First-principles data

first transition state encountered when aqueous F⁻ breaks the Si-N bond of Si(NH2)3-N(CH3)2 (a cluster representing SiCN), 3 further explicit waters, etchant at 1 mol/L, associative path; at this point: Si-F forms
functional: ωB97M-V/SMD//B3LYP-D4
WBI(Si–N_leaving): 0.66
intrinsic atomic orbital (IAO) charge on the Si center: 1.70 e
intrinsic atomic orbital (IAO) charge of the departing nitrogen: -0.67 e
forming-bond Si–F Wiberg index: 0.16

R3m-structured InGaZnO4 with 7.7×10²⁰ Si atoms per cubic centimeter in place of 6.25% of its In atoms, crystalline, Ga and Zn in distinct layers, ordered neutral dopants, lattice constants fixed at pristine r2SCAN values, SOC neglected
functional: TASK on r2SCAN geometries
remark: not checked against measurements
free electrons per dopant: 1

gas-phase dissociative electron attachment e⁻ + Ti(allyl)Cl3 → Ti(allyl)Cl2⁻ + Cl
functional: PBE0-D3(BJ)//ωB97X-D3(BJ)
remark: not checked against measurements; a ground state's spin is unsure
thermochemical threshold at 0 K: 2.09 eV

Se-doped InAs (F-43m, 6.6×10²⁰ cm⁻³, 3.7% of As sites substituted), non-SOC calculation, ordered array of charge-neutral dopants, undoped r2SCAN+rVV10 cell parameters
functional: LAK on r2SCAN geometries
remark: not checked against measurements
free electrons per dopant: 1

amorphous Al2O3 film surface with an areal OH density of 7.2/nm², bis(cyclopentadienyl)dihydridomolybdenum adsorbed, simulation cell cross-section 1.11 nm²
functional: transition-state theory on ωB97M-V//r2SCAN+rVV10
remark: not checked against measurements; one patch of a glass that a learned potential made; the slab has a lower form
Arrhenius parameter Ea of molecular desorption at 250 °C: 1.11 eV
lg(k_des/s⁻¹), molecular desorption, T = 150 °C: 4.1
lg(k_des/s⁻¹), molecular desorption, T = 250 °C: 6.7
lg(k_des/s⁻¹), molecular desorption, T = 350 °C: 8.4
lg(k_des/s⁻¹), molecular desorption, T = 450 °C: 9.6

amorphous Si3N4 with 4.3 NH2 and 4.3 NH per nm², carrying the product of Mo(C6H6)2 → Mo(C6H6)* + C6H6, reaction Mo(C6H6)* + H2 → MoH(C6H6)* + H* (with that H on an atom that held the fragment, with further changes of bonds), simulation cell cross-section 1.16 nm²
functional: optB88-vdW//r2SCAN+rVV10
remark: not checked against measurements; its edge-sharing tetrahedra may be unusually reactive; one patch of a glass that a learned potential made; other bonds change too; the precursor's own reaction is doubtful; the slab has a lower form
reaction energy with the products still adsorbed, referenced to the separated reactants: -0.08 eV

thermal ALD of NbSi2 on Si-terminated NbSi2(10-12) from NbCl5, then SiH3CH3, doses: 10 Pa for 2 s then 100 Pa for 10 s, with 5 s purges
functional: a mean-field microkinetic model on optB88-vdW//rev-vdW-DF2 (worse than guessing on published processes)
remark: this model missed its lab check; some by-products' volatility is assumed; saturation is unsure, as dense layers rebuild the surface; etching; that may be false, as this functional puts deposition too far uphill
net number of Nb atoms deposited per unit area per cycle at 200 °C: -2.1 atoms/nm²
net number of Si atoms deposited per unit area per cycle at 200 °C: -4.2 atoms/nm²

Ge-Si bond breaking by OH⁻(aq) in SiGe modeled as a GeHF2-SiH3 cluster, 3 extra explicit H2O, [etchant] = 1 M, associative pathway
functional: r2SCAN-D4/SMD//B3LYP-D4
remark: this method missed its lab check
ΔG of the reactant complex vs. separated reactants (25 °C): 30.6 kJ/mol
relative Gibbs energy of intermediate 1 (adduct, 25 °C, separated reactants = 0): -49.1 kJ/mol
free energy of intermediate 2, with the bond cleaved and a new group on the centre, relative to the isolated reactants at 25 °C: 73.5 kJ/mol
Gibbs free energy of the product complex relative to the separated reactants at 25 °C: -79.1 kJ/mol

elemental ruthenium (P63/mmc, #194), atomic fluorine adsorbed on the (0001) surface, (01-19) vicinal slab, no reconstruction, alternating A/B steps, avg. terrace width 10.5 Å, coverage: 1 F per 8.1 Å of step, site: B step (close-packed, triangular microfacet), coordination: 2 Ru (edge)
functional: RPBE on rescaled PBEsol geometries
remark: not checked against measurements
energy relative to the most stable terrace site: -0.45 eV

nitrogen-on-oxygen substitutional defect in amorphous indium-gallium-zinc oxide (In:Ga:Zn molar ratio of 2:1:2), threefold O site in the pristine host, with Ga at 1.80 Å, Zn at 1.96 Å and In at 2.10 Å
functional: r²SCAN
remark: a learned potential made the glass; not checked against measurements, and a related check on crystals missed; one site in one model
energy of reaction of ½N2 with the oxygen vacancy of charge 0 to give a filled site of charge -1 (Fermi level at the bottom of the conduction band, negative if energetically favourable): 0.87 eV
energy of reaction of ½N2 with the oxygen vacancy of charge +2 to give a filled site of charge -1 (Fermi level at the bottom of the conduction band, negative if energetically favourable): 0.94 eV

amorphous In-Ga oxide (In:Ga = 3:1), Ga atom (bonded to 4 O; 3.39 Å from the defect) at an O vacancy holding one H (charge +1; as H on metal; the missing O was bonded to 3 In and 1 Ga; nearest metals Ga at 1.7 Å, In at 2.2 Å, In at 2.5 Å, Ga at 3.3 Å and In at 3.4 Å)
functional: HSE06 on r2SCAN geometries
remark: such values missed their lab check; a learned potential made the glass
C_Q (e²qQ/h) of ⁷¹Ga: 21.5 MHz

gas-phase dissociative electron attachment e⁻ + IrMe → Ir + CH3⁻
functional: ωB97M-V//ωB97X-D3(BJ)
remark: not checked against measurements
thermochemical threshold at 0 K: 2.79 eV